rutile GeO2 [P42/mnm], F on O's site next to N on O's site, charge +1, spin 1/2, about C2v symmetry, nucleus: Ge with 5 O at 1.86 to 1.88 Å and 1 N at 1.97 Å, 1.97 Å from the atom with the most spin by PBEsol on HSE06 geometries (remark: the isotropic part lacks core polarization) → isotropic ⁷³Ge hyperfine constant 11.6 MHz, b(⁷³Ge) (hyperfine tensor with A∥ = a + 2b) 0.30 MHz
diamond-cubic germanium [Fd-3m, No. 227], complex formed by a substitutional phosphorus dopant and the vacancy, at the measured lattice, charge -2, spin 1/2, about Cs symmetry, nucleus: Ge with 4 Ge at 2.46 to 2.53 Å, 2.53 Å from the atom with the most spin, mean of 2 alike by hybrid DFT (HSE06) (remark: probably depends on the cell's size; sensitive to the k-mesh; the isotropic part lacks core polarization) → isotropic ⁷³Ge hyperfine constant -28.6 MHz, b(⁷³Ge) (hyperfine tensor with A∥ = a + 2b) -3.55 MHz
zinc-blende SiGe, mercury substituting for silicon, an ordered alloy, charge 0, spin 1, about C3v symmetry, nucleus: Ge with 3 Si at 2.36 to 2.39 Å and 1 Hg at 2.59 Å, with the most spin, mean of 3 alike by DD-PBE0 on HSE06 geometries (remark: the ground state is unsure; the isotropic part lacks core polarization) → isotropic ⁷³Ge hyperfine constant -9.54 MHz, b(⁷³Ge) (hyperfine tensor with A∥ = a + 2b) -5.30 MHz